{"formula": "half-Heusler LuPdSb", "sg": "F-43m", "xc": "DFT (r2SCAN)", "shear modulus [GPa]": 50, "Young's modulus [GPa]": 128}